Simulation summary

orthorhombic HoAlO3; r2SCAN meta-GGA; elastic constant (C44): 148 GPa; elastic constant (C55): 110 GPa; elastic constant (C66): 175 GPa
CH7CuN9 (space group C2/c); r2SCAN+rVV10; elastic constant (C46): 8.5 GPa
Br5 In1 Pb2 (space group P2_1/c); r2SCAN+rVV10; elastic constant (C11): 44.1 GPa; elastic constant (C12): 21.9 GPa; elastic constant (C13): 21.8 GPa; elastic constant (C22): 35.3 GPa; elastic constant (C23): 17.4 GPa; elastic constant (C33): 38.7 GPa
C16H16N2O10Zn (space group P1); r2SCAN+rVV10; elastic constant (C44): 6.8 GPa; elastic constant (C55): 11.3 GPa; elastic constant (C66): 15.8 GPa; elastic constant (C14): 1.2 GPa; elastic constant (C15): 4.1 GPa; elastic constant (C16): -12.3 GPa
In1 Ni1 Zn1 Zr1 (space group F-43m); r2SCAN meta-GGA; elastic constant (C11): 167 GPa; elastic constant (C12): 110 GPa; elastic constant (C44): 68.4 GPa
Cd1 Cl3 K1 (space group Pnma); r2SCAN+rVV10; elastic constant (C44): 14.8 GPa; elastic constant (C55): 11.4 GPa; elastic constant (C66): 20.7 GPa
HfZrSnC (space group P-6m2); r2SCAN meta-GGA; elastic constant (C11): 251 GPa; elastic constant (C12): 66.6 GPa; elastic constant (C13): 97.8 GPa; elastic constant (C33): 255 GPa; elastic constant (C44): 98.5 GPa
Mo4 Ru1 (space group C2/m); r2SCAN meta-GGA; elastic constant (C44): 118 GPa; elastic constant (C55): 111 GPa; elastic constant (C66): 130 GPa; elastic constant (C15): -40.0 GPa; elastic constant (C25): 37.7 GPa; elastic constant (C35): -9.6 GPa
Mo2 S4 V1 (space group C2/c); r2SCAN meta-GGA; elastic constant (C11): 214 GPa; elastic constant (C12): 54.1 GPa; elastic constant (C13): 65.9 GPa; elastic constant (C22): 221 GPa; elastic constant (C23): 53.4 GPa; elastic constant (C33): 148 GPa
Al1 Ca1 Pt2 Sc1 (space group I-4m2); r2SCAN meta-GGA; elastic constant (C11): 124 GPa; elastic constant (C12): 86.0 GPa; elastic constant (C13): 85.1 GPa; elastic constant (C33): 177 GPa; elastic constant (C44): 21.2 GPa; elastic constant (C66): 51.3 GPa
Sr2Ir2Ga3 (space group C2/m); r2SCAN meta-GGA; elastic constant (C46): 5.1 GPa
C10H16O4 (space group P-1); r2SCAN+rVV10; elastic constant (C45): 1.6 GPa; elastic constant (C46): -1.0 GPa; elastic constant (C56): 2.1 GPa
Ag7 Al5 La1 (space group Imm2); r2SCAN meta-GGA; elastic constant (C11): 163 GPa; elastic constant (C12): 57.1 GPa; elastic constant (C13): 58.3 GPa; elastic constant (C22): 171 GPa; elastic constant (C23): 60.6 GPa; elastic constant (C33): 181 GPa
Be2TeSe (space group P-4m2); r2SCAN meta-GGA; elastic constant (C11): 140 GPa; elastic constant (C12): 19.4 GPa; elastic constant (C13): 44.0 GPa; elastic constant (C33): 115 GPa; elastic constant (C44): 59.5 GPa; elastic constant (C66): 35.8 GPa
Ir1 Ni2 Sr2 (space group Immm); r2SCAN meta-GGA; elastic constant (C44): 27.8 GPa; elastic constant (C55): 17.5 GPa; elastic constant (C66): 49.7 GPa
Mg2 Pt2 Sr1 (space group I4/mmm); r2SCAN meta-GGA; elastic constant (C11): 107 GPa; elastic constant (C12): 48.5 GPa; elastic constant (C13): 63.4 GPa; elastic constant (C33): 132 GPa; elastic constant (C44): 30.8 GPa; elastic constant (C66): 37.4 GPa